Calculated properties

B1WC predicts that monoclinic Rb2Na2Ag2SbP (Pm) has an onset of strong absorption (10 per μm) of 2.068 eV, a reflectance at 589 nm of 33.76 %, a refractive index at 589 nm of 3.684, an extinction coefficient at 589 nm of 0.556, a refractive index at 193 nm of 0.898 and an extinction coefficient at 193 nm of 1.547.